At the PBE+D3(BJ) level, Mg₂AsI (R3m, no. 160) (remark: doubtful) shows a static dielectric constant of 9.9.

According to DFT-PBE, buetschliite (K₂CaC₂O₆) (biaxial ε_∥ = -0.5%, (0001) plane) has a static dielectric constant of 7.4.

At the PBE+D3(BJ) level, hexagonal H₂CdO₂ (uniaxially strained by -1.5% along [0001], zero transverse strain) shows a static dielectric constant of 8.2.

According to DFT-PBE, Al4P3As (P-4m2) (+0.75% biaxial strain in the (001) plane) has a static dielectric constant of 10.8.

According to DFT-PBE, the cesium rubidium bromide Cs₂RbBr₃ (I4/mmm, no. 139) has a static dielectric constant of 6.4.

At the DFT-PBE level, ZnO (P42/mnm) (-0.5% biaxial strain in the (001) plane) (remark: doubtful) shows a static dielectric constant of 10.2. Experimentally, unstrained ZnO (P63mc) has a static permittivity of 8.5 (300 K).

According to DFT-PBEsol, CdZn2S2Se (I-4m2) (-1% uniaxial strain along [100]) (remark: doubtful) has a static dielectric constant of 9.9.

According to DFT-PBE, Ga2CS (R3m) (+1% uniaxial strain along [0001]) (remark: doubtful) has a static dielectric constant of 12.9.